First-principles data

DFT-PBEsol gives neutral B in an interstitial position in B27 TiSi (supercell size: 32 atoms, chemical potential limit: Si-rich) a ΔEf of 1.3 eV.

DFT-PBE predicts that a neutral Hf vacancy in Hf2CN in R-3m (28-atom cell, μi = μi(pure element)) (remark: doubtful: it includes the strain energy of another functional's geometry) has a ΔEf of 4.8 eV.

DFT-PBEsol predicts that a neutral Na-on-Ga antisite in NaGaSe2 in I4/mcm (32-atom cell, from the pure elements) (remark: doubtful) has a ΔEf of 2.0 eV.

DFT-PBEsol predicts that a neutral Li interstitial in MnZnAl4Te8 in P1 (28-atom cell, from the pure elements) has a ΔEf of -0.7 eV.

MACE-MPA-0 (machine-learned potential) predicts that a neutral Se vacancy in ZrSnS3Se in P3m1 (24-atom cell, from the pure elements) (remark: doubtful: it includes the strain energy of another functional's geometry) has a ΔEf of 2.2 eV.

PET-OMat-S (machine-learned potential) predicts that a neutral vanadium vacancy (15-fold site) in Mn5Si3-type V5Si3 (supercell size: 32 atoms, chemical potential limit: V-rich) has a ΔEf of 2.7 eV.

DFT-PBEsol gives neutral interstitial S in cubic Na2S (supercell size: 48 atoms, chemical potential limit: S-rich) a ΔEf of 0.8 eV.

DFT (LDA) gives neutral interstitial As in AlGa3PAs3 in Amm2 (32-atom cell, μi = μi(pure element)) (remark: doubtful: it includes the strain energy of another functional's geometry) a ΔEf of 2.8 eV.

DFT-PBE gives a neutral Hf vacancy in rock-salt HfN in Fm-3m (32-atom cell, N-rich) (remark: doubtful) a ΔEf of -1.6 eV.

DFT-r2SCAN gives a neutral Ga vacancy (site 1 of 4) in BaGa4Se7 in Pc (24-atom cell, from the pure elements) (remark: doubtful) a ΔEf of 3.3 eV.

DFT-PBEsol gives a neutral Hf-on-Zr antisite in Hf3ZrO8 in I-42m (48-atom cell, from the pure elements) (remark: doubtful: it includes the strain energy of another functional's geometry) a ΔEf of -0.3 eV.

DFT-PBE gives neutral antisite Sn on the S sublattice (next to 6 Pb) in SnPb2S3 in P-3m1 (24-atom cell, μi = μi(pure element)) a ΔEf of 3.0 eV.